DFT results

Q: What does MEAM (force field) give for 2H-SiC (P63mc) (started as wurtzite)?
A: The energy per atom referenced to the P3m1 structure is 4.74 meV per atom.